First-principles data

| crystal | symmetry | method | net spin moment [Bohr magnetons per atom] |
|---|---|---|---|
| Rb2NaCu2Cl6 | C2/m | r2SCAN+rVV10 | 0.09 |
| CaFe4Ge6 | I-42m | r2SCAN | 0.00 |
| NiUCl6 | C2/m | r2SCAN+U+rVV10 | 0.00 |
| OsBr2Cl2 | Cmmm | r2SCAN+rVV10 | 0.00 |
| MnFeIr6 | P4/mmm | r2SCAN | 0.09 |
| Sc7P3 | P6_3mc | r2SCAN | 0.11 |
| CeScO2Se | P4mm | r2SCAN | 0.00 |
| LaMn2AmO6 | Pmc2_1 | r2SCAN+U | 0.20 |
| Cr2Ni13 | P-1 | r2SCAN | 0.46 |
| Ti12CoIn3 | P4/mmm | r2SCAN | 0.97 |
| CsCuVCl6 | C2 | r2SCAN+U+rVV10 | 0.11 |
| TiPdCu2Zn | P21/m | r2SCAN | 0.05 |
| Mn3PdPt12 | P4/mmm | r2SCAN | 0.00 |
| C12H16N6NiO2S2 | P-1 | r2SCAN+rVV10 | 0.05 |
| CoTe2I | P-1 | r2SCAN+rVV10 | 0.00 |
| BiMnO(AsO4) | P-1 | r2SCAN+U | 0.00 |
| Y5AgZn2 | I4/mcm | r2SCAN | 0.00 |
| K2Cu(CO3)2 | Fdd2 | r2SCAN+U | 0.09 |
| TlAgCoBr4 | I-4 | r2SCAN+U+rVV10 | 0.43 |
| Sc3MgN | Cm | r2SCAN | 0.14 |
| LaCu2As2O4Se2 | C2/m | r2SCAN | 0.00 |
| Fe7Ga3 | C2/m | r2SCAN | 1.77 |
| U2VSe6 | C2/m | r2SCAN+rVV10 | 0.56 |
| NaAm2S3 | Immm | r2SCAN | 2.17 |
| MgCr2O(PO4)2 | Pnma | r2SCAN+U | 0.43 |
| Cs2RbTiF6 | P-1 | r2SCAN+U | 0.10 |
| Sc2CoAgC | P4/mmm | r2SCAN | 0.00 |
| KAmO3 | Pm-3m | r2SCAN | 0.00 |
| BaSrAmHfO6 | P-1 | r2SCAN | 0.50 |
| ThCr2Si2-type LaCo2Si2 | - | r2SCAN | 0.00 |
| Ba8AsN4 | C2/m | r2SCAN+rVV10 | 0.06 |
| BaCo(PO4)2 | C2/m | r2SCAN+U | 0.00 |